Simulation summary

Crystal & System & Functional & Remark & Highest occupied level relative to that of the polar Pca2_1 phase, aligned at the anions [eV] & Lowest unoccupied level relative to that of the polar Pca21 phase, aligned at the anions [eV] \\
\hline
antipolar orthorhombic (Pbca) ZrO2 with Y on 6.25% of the cation sites, Ce on 3.12% of the cation sites and compensating vacancies on 1.56% of the O sites & stress-free, one quasi-random Zr29Y2CeO63 cell & HSE06 on r2SCAN+rVV10 geometries & not checked against measurements & -0.10 & 0.23 \\
tetragonal (P42/nmc) HfO2 with Cd on 3.12% of the cation sites and compensating vacancies on 1.56% of the O sites & stress-free, one quasi-random Hf31CdO63 cell & HSE06 on r2SCAN+rVV10 geometries & not checked against measurements & -0.05 & 0.52 \\